DFT results

* ring-opening reaction of cyclo[CCCH(O)CHCHCH]* to adsorbed CCHCHCHCH(C)O over Ru(10-15): harmonic transition-state theory on rev-vdW-DF2 (remark: this method missed its lab check on barriers) log₁₀ of the forward rate constant kf (s⁻¹) at 200 °C 6.3, log₁₀ of the forward rate constant kf (s⁻¹) at 300 °C 7.5, log₁₀ of the forward rate constant kf (s⁻¹) at 400 °C 8.3, base-10 logarithm of the reverse reaction rate constant in s⁻¹ at 300 °C 3.7